HSE06-D3(BJ)//r2SCAN+rVV10 run on otherwise H-passivated 4H-SiC(0001) surface with bilayer-high steps, reaction SiCl3CH3(g) → SiCl2CH3* + Cl* (dissociative adsorption) at two neighbouring atoms of a step's edge (bare C and bare C), 2.62 nm² simulation cell (remark: not checked against measurements) finished: adsorption energy before reaction (negative if bound) = -0.57 eV, reaction energy (from the separated reactants to the product) = -1.55 eV
HSE06 + Boltzmann transport with a constant mean free path run on cubic Ca3Ir4Si4 (space group I-43m), r2SCAN-relaxed structure (remark: not checked against measurements) finished: transverse orbital magnetoresistance Δρ/ρ (averaged over three axes, with field times mean free path at 100 T nm) = 2.2 %, transverse orbital magnetoresistance Δρ/ρ (averaged over three axes, with field times mean free path at 1000 T nm) = 63 %, longitudinal orbital magnetoresistance Δρ/ρ (averaged over three axes, with field times mean free path at 100 T nm) = 1.5 %, longitudinal orbital magnetoresistance Δρ/ρ (averaged over three axes, with field times mean free path at 1000 T nm) = 28 %
r2SCAN molecular dynamics run on cubic Si (space group Fd-3m), lattice Si atom given an initial recoil energy, primary knock-on atom with 4 bonds to Si, given 18.8 eV of kinetic energy along [-0.49 -1 -0.87], 56° from head-on with a bonded neighbor, aimed 1.4 Å wide of the Si atom 3.6 Å ahead, one 144-atom simulation at 0 K finished: distance of the struck atom from its site (at 37.6 fs) = 3.42 Å, distance of the struck atom from its site (at 55.45 fs) = 4.60 Å, distance of the struck atom from its site (at 81.89 fs) = 5.50 Å, distance of the struck atom from its site (at 122.86 fs) = 5.40 Å
HSE06 on r2SCAN geometries run on amorphous In-Ga-Zn oxide (In:Ga:Zn = 2:1:2), Zn atom (bonded to 5 O at 1.87 to 2.28 Å), defect-free, quenched sample 1 (remark: such values missed their lab check; a learned potential made the glass) finished: quadrupole coupling C_Q of ⁶⁷Zn = -25.3 MHz